Within LDA, a (010) slab of Y2IrGe (P2_1/m, No. 11) (8.2 Å slab) (remark: doubtful: it includes the strain energy of another functional's geometry) is found to have an E_surf of 1.51 J/m^2.
The neutral Rh_Yb defect in YbRh2 (Fd-3m, No. 227) (24-atom supercell) was studied in PBEsol, where its spin polarization near the Fermi level equals -28.64 % and its maximum atom-resolved spin moment equals 0.337 μ_B.
A (11-20) slab of TiTa2Ru4Al (R-3m, No. 166) (10.9 Å slab) was studied in r²SCAN, where its mean nearest-neighbor separation equals 2.596 angstrom, its height difference between the highest and lowest nuclei in the film equals 8.962 angstrom and its shortest interatomic distance equals 2.494 angstrom.
The Al_Ge defect (site 1 of 2) in CuGe2As3 (Cc, No. 9) (1/12 substitution) was studied in r²SCAN, where its a equals 6.855 angstrom, its unit-cell parameter b equals 11.87 angstrom, its cell parameter along the c axis equals 6.847 angstrom, its average nearest-neighbor distance at the 4-coordinate dopant site equals 2.455 angstrom and its per-atom volume change ΔV/V0 equals -0.361 %.
The Se_Br defect (site 1 of 4) in CsTlBr4 (P2_12_12_1, No. 19) (x_Se = 3.12%) was studied in r²SCAN, where its calculated widest DOS gap near the Fermi level EF equals 1.122 eV and its calculated HOMO-LUMO energy gap ΔEHL equals 1.122 eV.
Within PBEsol, ordered Mg0.5Cd0.25Hg0.25Te (P3m1, No. 156) is found to have a stiffness matrix element C13 of 26.39 GPa, a stiffness matrix element C33 of 62.54 GPa, a stiffness matrix element C44 of 10.30 GPa, a Poisson's ratio from the Hill-averaged bulk and shear moduli of 0.356, a longitudinal wave velocity of the polycrystalline aggregate of 3.208 km/s and an isotropic aggregate VS of 1.517 km/s.
Within r²SCAN, a (001) slab of rock-salt AgCl (8.2 Å slab) is found to have an E_surf of 0.23 J/m^2.
Within r²SCAN, Ru substituting for Al in Sr2AlNbO6 (Fm-3m) (1 in 4) (remark: doubtful: the run may have ended in a false, metastable or unconverged electronic or spin state) is found to have a calculated widest DOS gap near the Fermi level EF of 1.554 eV and a calculated HOMO-LUMO energy gap ΔEHL of 0.000 eV.
The (110) surface of In2PSb (I-42d) (6.6 Å film) was studied in PBEsol, where its E_surf equals 0.57 J/m^2.
Within HSE06, CeRu4Sn6 (I-42m, No. 121) is found to have a calculated minimum direct band gap of 0.380 eV.
A (100) slab of Rb2NaMnF6 (I4/mmm, No. 139) (8.8 Å slab) was studied in HISS (remark: doubtful: it includes the strain energy of another functional's geometry), where its E_surf equals 0.40 J/m^2.
The Rh_Co defect (site 2 of 2) in Co2NiCuAl4 (P4mm, No. 99) (1/8 substitution) was studied in r²SCAN, where its average DOS within approximately ±0.4 eV of the Fermi level equals 0.318 states/eV per atom, its spin polarization near the Fermi level equals 22.28 %, its total spin magnetic moment of the cell equals 2.405 μ_B and its maximum atom-resolved spin moment equals 0.646 μ_B.